Calculated properties

PBEsol+D3(BJ)-ATM predicts that Cd4SSe2Te (P-4m2) has a hole mass (harmonic mean over directions) of 0.157 m_e, a shear modulus (Hill average) of 14.54 GPa, a Young's modulus (Hill average) of 40.13 GPa, an elastic constant C11 of 81.88 GPa and an elastic constant C12 of 37.00 GPa.